According to HSE06 on r2SCAN geometries, an O atom (bonded to 2 In and 2 Zn; 3.71 Å from the defect) at interstitial H (charge +1; as a hydroxyl; nearest metals Zn at 2.3 Å, In at 2.6 Å, In at 2.8 Å, In at 2.9 Å and Zn at 3.2 Å) in amorphous In-Zn mixed oxide with a molar In-to-Zn ratio of 1:2 (remark: such values missed their lab check; a learned potential made the glass) has a ¹⁷O quadrupole coupling C_Q (eQV_zz/h) of 3.25 MHz. At the DFT (r2SCAN) level, an O atom (bonded to 2 In and 2 Zn; 3.64 Å from the defect) at an O vacancy holding two H (charge +2; as one H on metal and a hydroxyl; the missing O was bonded to 3 In and 1 Zn; nearest metals Zn at 1.9 Å, In at 2.2 Å, In at 2.2 Å, In at 2.7 Å and Zn at 3.3 Å) in amorphous In-Zn mixed oxide with a molar In-to-Zn ratio of 1:1 (remark: such values missed their lab check; a learned potential made the glass; the structure isn't a minimum in HSE06) shows a ¹⁷O quadrupole coupling C_Q (eQV_zz/h) of -1.69 MHz and an EFG asymmetry parameter η of 0.50. At the r2SCAN with semicore states level, an O atom (bonded to 1 In, 1 Ga and 2 Zn at 1.91 to 2.33 Å) in InGaZnO4 (amorphous, quench rate = 3 K/ps) (quenched sample no. 1, free of defects) (remark: such values missed their lab check; a learned potential made the glass) shows a ¹⁷O quadrupole coupling C_Q (eQV_zz/h) of 3.67 MHz. At the HSE06 on r2SCAN geometries level, an O atom (bonded to 1 Ga and 3 Zn; 2.98 Å from the defect) at an O vacancy (charge 0; the missing O was bonded to 4 Zn; nearest metals Zn at 1.6 Å, Zn at 1.7 Å, Zn at 1.8 Å, Zn at 1.9 Å and Zn at 2.7 Å) in non-crystalline In–Ga–Zn oxide with [In]:[Ga]:[Zn] = 1:3:6 (remark: such values missed their lab check; a learned potential made the glass) shows a ¹⁷O quadrupole coupling C_Q (eQV_zz/h) of 2.93 MHz. According to HSE06 on r2SCAN geometries, an O atom (bonded to 3 Ga; 3.20 Å from the defect) at interstitial H (charge -1; as a hydroxyl; nearest metals Ga at 2.4 Å, Ga at 2.5 Å, Ga at 2.5 Å, Ga at 2.6 Å and Ga at 2.9 Å) in amorphous Ga2O3 (remark: such values missed their lab check; a learned potential made the glass; metals trap two of the electrons, and in HSE06 such forms are almost never as stable as charge +1) has a ¹⁷O quadrupole coupling C_Q (eQV_zz/h) of 7.11 MHz. At the LAK on r2SCAN geometries level, an O atom (bonded to 3 In and 1 Ga at 1.81 to 2.29 Å) in non-crystalline In–Ga–Zn oxide with [In]:[Ga]:[Zn] = 3:1:1 (quenched sample no. 2, free of defects) (remark: such values missed their lab check; a learned potential made the glass) shows a ¹⁷O quadrupole coupling C_Q (eQV_zz/h) of -3.07 MHz. At the DFT (r2SCAN) level, an O atom (bonded to 2 In and 2 Ga at 1.98 to 2.34 Å) in amorphous In-Ga oxide (In:Ga = 1:2) (defect-free, quenched sample 2) (remark: such values missed their lab check; a learned potential made the glass) shows a ¹⁷O quadrupole coupling C_Q (eQV_zz/h) of -3.52 MHz and an EFG asymmetry parameter η of 0.79. According to HSE06 on r2SCAN geometries, an O atom (bonded to 2 Ga and 1 Zn; 2.64 Å from the defect) at interstitial H (charge -1; as H on metal; nearest metals Zn at 1.7 Å, Ga at 1.7 Å, Zn at 3.1 Å, Ga at 3.2 Å and Zn at 3.2 Å) in amorphous Ga-Zn mixed oxide with a molar Ga-to-Zn ratio of 5:1 (remark: such values missed their lab check; a learned potential made the glass; usually not the lowest form at this charge; includes a lasting rearrangement of the glass) has a ¹⁷O quadrupole coupling C_Q (eQV_zz/h) of 6.18 MHz. At the HSE06 on r2SCAN geometries level, an O atom (bonded to 3 In at 2.12 to 2.26 Å) in amorphous In-Ga-Zn oxide (In:Ga:Zn = 5:1:3) (defect-free, quenched sample 2) (remark: such values missed their lab check; a learned potential made the glass) shows a ¹⁷O quadrupole coupling C_Q (eQV_zz/h) of 6.80 MHz. According to HSE06 on r2SCAN geometries, an O atom (bonded to 2 In and 1 Ga; 3.65 Å from the defect) at interstitial H (charge -1; as a hydroxyl; nearest metals Ga at 2.2 Å, Zn at 2.2 Å, Ga at 2.5 Å, Zn at 2.6 Å and In at 3.1 Å) in non-crystalline In–Ga–Zn oxide with [In]:[Ga]:[Zn] = 4:2:3 (remark: such values missed their lab check; a learned potential made the glass; metals trap two of the electrons, and in HSE06 such forms are almost never as stable as charge +1; includes a lasting rearrangement of the glass) has a ¹⁷O quadrupole coupling C_Q (eQV_zz/h) of 3.79 MHz. At the LAK on r2SCAN geometries level, an O atom (bonded to 3 In at 2.04 Å) in amorphous In-Ga mixed oxide with a molar In-to-Ga ratio of 3:1 (quenched sample no. 1, free of defects) (remark: such values missed their lab check; a learned potential made the glass) shows a ¹⁷O quadrupole coupling C_Q (eQV_zz/h) of 4.36 MHz. At the DFT (r2SCAN) level, an O atom (neighbours Ga at 1.83 Å (which has 4 O), Zn at 1.98 Å (4 O), In at 2.16 Å (5 O), In at 2.57 Å (5 O); 3.87 Å from the defect) at an O vacancy (charge +2; the missing O was bonded to 3 In and 1 Zn; nearest metals Zn at 1.9 Å, In at 2.3 Å, In at 2.4 Å, In at 2.6 Å and In at 3.4 Å) in non-crystalline In–Ga–Zn oxide with [In]:[Ga]:[Zn] = 3:1:2 (remark: such values missed their lab check; a learned potential made the glass; includes a lasting rearrangement of the glass) shows a ¹⁷O quadrupole coupling C_Q (eQV_zz/h) of -3.74 MHz and an EFG asymmetry parameter η of 0.46.